Relaxed structures from a DFT study of an ordered monolayer of the phosphonic acid C11H26NO3P (R-PO(OH)2 → RPO3H* + H*, R = 11-aminoundecyl, H* on a surface anion) on bare anatase TiO2(101)

They can include metastable forms, forms that only their symmetry keeps from distorting, and reference structures, such as a clean host or a free molecule. Many lattices were held, and may come from another functional. Learned potentials proposed many of the starting structures, and made any amorphous part.

A slab (11 C, 26 H, 1 N, 35 O, 1 P and 16 Ti atoms), relaxed in rev-vdW-DF2 with the first 12 atoms held:
90
Lattice="1.8875 5.1237 0 -7.5501 0 0 0 0 48" pbc="T T F"
O -3.777 1.525 1
O -0.002 1.525 1
O -5.664 3.627 1.66
O -1.889 3.627 1.66
Ti -3.776 3.12 1.878
Ti -0.001 3.12 1.878
Ti -3.777 0.345 2.408
Ti -0.002 0.345 2.408
O -3.777 5.083 2.402
O -0.002 5.083 2.402
O -3.776 2.171 3.378
O -0.001 2.171 3.378
O -5.667 5.033 4.485
O -1.887 5.036 4.48
Ti -3.778 1.649 5.321
Ti -0.003 1.653 5.32
O -5.666 2.07 5.397
O -1.888 2.072 5.394
O -3.779 3.568 5.976
O 0 3.564 5.995
Ti -5.663 3.931 6.081
Ti -1.891 3.93 6.079
O -3.778 0.639 6.889
O -0.001 0.633 6.889
O -1.911 3.554 8.03
O -5.644 3.564 8.067
Ti -3.781 0.239 8.82
Ti 0.002 0.252 8.811
O -1.891 0.628 8.931
O -5.664 0.659 8.937
O 0.002 2.133 9.507
O -3.782 2.1 9.602
Ti -5.666 2.499 9.693
Ti -1.891 2.489 9.66
O -1.916 4.31 10.388
O -5.635 4.354 10.441
O -1.79 2.147 11.586
O -5.768 2.186 11.663
Ti -1.846 3.999 12.332
Ti -5.702 4.052 12.341
O 0.01 4.43 12.428
O -3.779 4.392 12.489
O -3.767 0.819 12.837
Ti -5.604 1.065 13.234
O -0.007 0.662 13.347
Ti -1.887 1.218 13.273
O -1.824 2.964 13.917
O -5.718 2.915 13.993
H -5.624 3.216 14.914
O -5.084 0.523 15.099
O -2.485 0.649 15.114
H -1.76 3.337 15.48
P -3.77 0.291 15.882
O -1.797 3.898 16.338
H -4.213 3.125 16.371
H -5.69 2.337 17.001
C -4.632 2.567 17.228
H -6.872 0.189 17.426
C -3.856 1.252 17.404
H -2.816 1.459 17.71
H 1.15 4.536 18.142
H -4.319 0.624 18.183
C -5.332 4.765 18.325
C -4.548 3.459 18.465
H -0.023 2.408 18.592
H -3.482 3.685 18.66
H -1.4 1.596 19.338
H -4.915 2.904 19.349
C -0.329 1.834 19.489
C -7.086 0.53 19.563
H -6.017 0.768 19.726
H -0.626 4.577 19.747
H -2.038 3.779 20.437
H -5.519 5.082 20.456
C -0.973 4.013 20.635
C -0.184 2.708 20.736
H -3.197 1.621 20.808
H 0.882 2.932 20.925
H -4.623 0.856 21.519
H -0.525 2.139 21.623
C -3.557 1.084 21.707
H -3.829 3.777 21.88
C -0.874 4.912 21.869
H -1.699 0.021 22.068
N -4.25 3.246 22.649
H -1.237 4.361 22.758
C -3.474 2.024 22.906
H -2.405 2.216 23.142
H -4.245 3.863 23.465
H -3.908 1.528 23.792

A slab (11 C, 26 H, 1 N, 35 O, 1 P and 16 Ti atoms), relaxed in rev-vdW-DF2 with the first 12 atoms held:
90
Lattice="1.8875 5.1237 0 -7.5501 0 0 0 0 48" pbc="T T F"
O -3.777 1.525 1
O -0.002 1.525 1
O -5.664 3.627 1.66
O -1.889 3.627 1.66
Ti -3.776 3.12 1.878
Ti -0.001 3.12 1.878
Ti -3.777 0.345 2.408
Ti -0.002 0.345 2.408
O -3.777 5.083 2.402
O -0.002 5.083 2.402
O -3.776 2.171 3.378
O -0.001 2.171 3.378
O -5.663 5.035 4.49
O -1.892 5.038 4.479
Ti 0.002 1.644 5.332
Ti -3.782 1.666 5.312
O -5.664 2.071 5.406
O -1.89 2.079 5.386
O -3.778 3.571 5.987
O 0 3.569 5.993
Ti -5.668 3.942 6.099
Ti -1.885 3.929 6.064
O -3.759 0.642 6.883
O -0.014 0.639 6.899
O -1.899 3.561 8.037
O -5.659 3.567 8.066
Ti -3.789 0.271 8.781
Ti 0.011 0.219 8.858
O -5.663 0.654 8.918
O -1.887 0.627 8.957
O -0.001 2.129 9.537
O -3.776 2.108 9.565
Ti -1.878 2.482 9.638
Ti -5.664 2.503 9.717
O -1.926 4.337 10.39
O -5.608 4.328 10.459
O -5.731 2.116 11.618
O -1.848 2.193 11.613
Ti -1.918 4.074 12.248
O 0.016 4.484 12.4
Ti -5.654 3.94 12.458
O -3.757 4.232 12.614
O -3.801 0.83 12.824
Ti -1.952 1.111 13.184
O 0.004 0.656 13.31
Ti -5.713 1.167 13.324
O -5.918 2.881 13.967
O -1.449 2.979 13.98
H -0.46 3.009 14.052
O -5.079 0.525 15.092
O -2.502 0.768 15.07
H -1.69 3.421 15.611
P -3.764 0.402 15.888
H -4.297 3.26 16.231
O -1.731 4.035 16.415
H -5.722 2.47 16.901
C -4.671 2.725 17.121
H -6.905 0.37 17.301
C -3.867 1.434 17.352
H -2.83 1.668 17.649
H 1.111 4.718 18.004
H -4.315 0.829 18.159
C -5.372 4.946 18.195
C -4.59 3.639 18.342
H -0.024 2.599 18.481
H -3.525 3.87 18.538
H -1.426 1.799 19.191
H -4.955 3.096 19.236
C -7.133 0.705 19.44
C -0.355 2.02 19.364
H -6.062 0.928 19.619
H -0.614 4.764 19.638
H -7.471 0.132 20.327
H -2.057 3.982 20.282
C -0.994 4.199 20.511
C -0.226 2.882 20.623
H -3.191 1.81 20.695
H 0.839 3.089 20.838
H -4.645 1.051 21.353
H -0.597 2.311 21.497
C -3.585 1.27 21.578
H -3.856 3.955 21.749
C -0.919 5.089 21.754
H -1.747 0.185 21.983
N -4.297 3.428 22.509
H -1.312 4.536 22.629
C -3.535 2.201 22.784
H -2.472 2.387 23.054
H -4.308 4.045 23.324
H -3.999 1.703 23.654
